Calculated properties

FeSr₂Ge₂O₇ in No. 18
functional: r²SCAN+U
bulk modulus: 80 GPa

Bi₂Ag₂CaSr in No. 156
functional: r²SCAN+rVV10
bulk modulus: 47 GPa

silver sulphide (Ag₂S) in No. 63
functional: r2SCAN meta-GGA
bulk modulus: 35 GPa

CaMgNi2Ge2 in P-3m1
functional: r2SCAN meta-GGA
bulk modulus: 82 GPa

V₂Mg₂CuO₈ in No. 14
functional: r2SCAN meta-GGA
bulk modulus: 117 GPa

Ga₃Pt₁₂W in No. 123
functional: r2SCAN meta-GGA
bulk modulus: 242 GPa

Ti₆PdS₁₂ in No. 12
functional: r2SCAN meta-GGA
bulk modulus: 52 GPa

Ti₂CrTe₆ in No. 12
functional: r²SCAN+rVV10
bulk modulus: 33 GPa

Ga₃Pt₂PdMg₃ in No. 189
functional: r2SCAN meta-GGA
bulk modulus: 99 GPa

paraelectric antimony sulfide iodide
functional: r²SCAN+rVV10
bulk modulus: 21 GPa

Pt₂ScLaSi₂ in No. 164
functional: r2SCAN meta-GGA
bulk modulus: 131 GPa

GaRh₅B₂ in No. 71
functional: r2SCAN meta-GGA
bulk modulus: 236 GPa

Mg2CuGe2 in C2/m
functional: r2SCAN meta-GGA
bulk modulus: 75 GPa

GaNi₆Si in No. 123
functional: r2SCAN meta-GGA
bulk modulus: 220 GPa

Ir₆MgSc₅ in No. 71
functional: r2SCAN meta-GGA
bulk modulus: 176 GPa

BiAgY₂O₆ in No. 146
functional: r2SCAN meta-GGA
bulk modulus: 100 GPa

FePrGe₃ in No. 107
functional: r2SCAN meta-GGA
bulk modulus: 87 GPa

Sn₂FeCaO₆ in No. 137
functional: r²SCAN+U
bulk modulus: 184 GPa

InMn₃C in No. 221
functional: r2SCAN meta-GGA
bulk modulus: 114 GPa

EuPb₂I₆ in No. 166
functional: r²SCAN+rVV10
bulk modulus: 14 GPa

V₂Tm₂O₇ pyrochlore
functional: r²SCAN+U
bulk modulus: 220 GPa

Al₈Pd₄La in No. 139
functional: r2SCAN meta-GGA
bulk modulus: 127 GPa

SnGaAg₂La in No. 129
functional: r2SCAN meta-GGA
bulk modulus: 78 GPa

GaRu₄Zr₂Sc in No. 166
functional: r2SCAN meta-GGA
bulk modulus: 187 GPa